First-principles data

[r2SCAN meta-GGA] TaMo2SnN [P4/nmm]: energy of formation = -0.40 eV/atom
[r2SCAN meta-GGA] orthorhombic CsCu₆O₈ [Pmmm, No. 47]: energy of formation = -0.80 eV/atom
[HSE06 hybrid DFT] monoclinic ditantalum pentoxide (Ta₂O₅) [C2/c, No. 15]: energy of formation = -2.95 eV/atom; vs lab value: Ta2O5 (phase not stated): formation enthalpy -2090 kJ/mol (298 K)
[r2SCAN meta-GGA] tetragonal Au₂Ba₄O₈Sr [I4/mmm, No. 139]: energy of formation = -2.10 eV/atom
[r2SCAN meta-GGA] tetragonal Cs₅Ge₃ [P-4b2, No. 117]: energy of formation = -0.20 eV/atom
[r2SCAN meta-GGA] tetragonal Al₄CaTi [P4/nmm, No. 129]: energy of formation = -0.24 eV/atom
[r2SCAN meta-GGA] K3Nb2O6F [I4/mmm]: energy of formation = -2.80 eV/atom
[r2SCAN meta-GGA] monoclinic H₂O₈SrTe₂ [C2/c, No. 15]: energy of formation = -1.39 eV/atom